clean β-Si3N4(0001) surface, surface Si atom (bonded to 3 N, and to Cl of the adsorbate; 0.4 Å below the adsorbate-free surface's top heavy atom) beside intact adsorbed SiHCl3, coverage 0.67 per nm²
functional: r2SCAN ΔSCF on r2SCAN+rVV10 geometries
remark: its lab check passed, but had no case like this; the surface is metastable, as it has a lower form; at best metastable, as a reacted form is lower
Si 2p3/2 core ionization energy (relative to the vacuum level of the surface with no adsorbate, calibrated using one experimental peak): 108.34 eV
silicon 2p3/2 core-electron binding energy shift (ΔCEBE) from the same level in the substrate: 1.53 eV
Si 2p3/2 CLS in the initial-state approximation, relative to the substrate peak: 1.61 eV
ΔBE_final(Si 2p3/2) vs. substrate peak: -0.08 eV

amorphous SiO2 surface at a coverage of 4.1 Si-CH3 groups per nm², surface Si atom (bonded to 3 O, and to O of the adsorbate; 1.5 Å below the adsorbate-free surface's top heavy atom) beside reacted NO (turned into CH3NO (with CH3 from the slab, on Si)), coverage 0.69 per nm²
functional: PBEsol ΔSCF on r2SCAN+rVV10 geometries
remark: its lab check passed, but had no case like this; one small patch, and a learned potential made the glass; other products may be lower
Si 2p3/2 core ionization energy (relative to the vacuum level of the surface with no adsorbate, calibrated using one experimental peak): 107.92 eV
silicon 2p3/2 core-electron binding energy shift (ΔCEBE) from the same level in the substrate: 0.08 eV

clean Si(100)-p(2×2) surface with asymmetric dimers, surface Si atom (bonded to 3 Si, and to Si of the adsorbate; 0.3 Å below the adsorbate-free surface's top heavy atom; one of 3 alike) beside the adsorbed product of the step SiCl3* → SiCl2* + Cl* (earlier: Si2Cl6 dissociates at its bond to SiCl3; SiCl3 = trichlorosilyl), coverage 0.85 per nm²
functional: PBEsol ΔSCF on r2SCAN+rVV10 geometries
remark: its lab check passed, but had no case like this; the product may have lower forms
Si 2p3/2 core ionization energy (relative to the vacuum level of the surface with no adsorbate, calibrated using one experimental peak): 104.62 eV
silicon 2p3/2 core-electron binding energy shift (ΔCEBE) from the same level in the substrate: 0.28 eV

hydroxylated m-ZrO2(-111) at a bridging OH coverage of 4.5 nm⁻², Si atom (bonded to O and 3 C) of intact adsorbed SiMe3(OEt), coverage 0.75 per nm²
functional: r2SCAN ΔSCF on r2SCAN+rVV10 geometries
remark: its lab check passed, but had no case like this; a bond of the surface opens
Si 2p3/2 core ionization energy (relative to the vacuum level of the surface with no adsorbate, calibrated using one experimental peak): 106.45 eV

H-terminated Si0.5Ge0.5(100)-(2×1) (one H per dimer atom), surface Si atom (bonded to 3 Ge, and to Mg of the adsorbate; 0.1 Å above the adsorbate-free surface's top heavy atom) beside the adsorbed product of the step Si-H* + MgCp2 → Si-Mg(C5H5)* + CpH, coverage 0.82 per nm²
functional: r2SCAN ΔSCF on r2SCAN+rVV10 geometries
remark: its lab check passed, but had no case like this; one random arrangement of the alloy; the product may have lower forms
Si 2p3/2 core ionization energy (relative to the vacuum level of the surface with no adsorbate, calibrated using one experimental peak): 103.63 eV
silicon 2p3/2 core-electron binding energy shift (ΔCEBE) from the same level in the substrate: -0.32 eV
Si 2p3/2 CLS in the initial-state approximation, relative to the substrate peak: -0.31 eV
ΔBE_final(Si 2p3/2) vs. substrate peak: -0.01 eV

germanium (100) surface (2×1) whose dimers each carry one hydrogen atom and one OH group, with all the groups on the same side of the row, Si atom (in C4H13N2Si; bonded to H and 2 N, and to O of the surface) of the adsorbed product of the step O-H* + SiH(NMe2)3 → O-SiH(NMe2)2* + HNMe2, coverage 0.78 per nm²
functional: PBEsol ΔSCF on r2SCAN+rVV10 geometries
remark: its lab check passed, but had no case like this; the product may have lower forms
Si 2p3/2 core ionization energy (relative to the vacuum level of the surface with no adsorbate, calibrated using one experimental peak): 105.61 eV

amorphous Al2O3 bearing 7.2 fluorine atoms per square nanometer, Si atom (bonded to H and 3 C) of intact adsorbed SiHMe3, coverage 0.90 per nm²
functional: r2SCAN ΔSCF on r2SCAN+rVV10 geometries
remark: its lab check passed, but had no case like this; one small patch, and a learned potential made the glass; the surface is metastable, as it has a lower form
Si 2p3/2 core ionization energy (relative to the vacuum level of the surface with no adsorbate, calibrated using one experimental peak): 106.99 eV

clean rutile TiO2(110) surface, Si atom (in Cl3Si; bonded to 3 Cl, and to Ti of the surface) of the adsorbed product of the step Si2Cl6 → SiCl3* + SiCl3* (SiCl3 = trichlorosilyl), coverage 0.87 per nm²
functional: r2SCAN ΔSCF on r2SCAN+rVV10 geometries
remark: its lab check passed, but had no case like this; the product may have lower forms
Si 2p3/2 core ionization energy (relative to the vacuum level of the surface with no adsorbate, calibrated using one experimental peak): 106.99 eV

O(2×2)/Ru(0001) surface with hcp-site O at 1/4 ML coverage, Si atom (in Cl3Si; bonded to 3 Cl, and to O of the surface) of the adsorbed product of the step Si2Cl6 → SiCl3* + SiCl3* (SiCl3 = trichlorosilyl), coverage 0.99 per nm²
functional: PBEsol ΔSCF on r2SCAN+rVV10 geometries
remark: its lab check passed, but had no case like this; the product may have lower forms
Si 2p3/2 core-level binding energy (CLBE, Fermi-level reference, aligned to one measured peak): 102.20 eV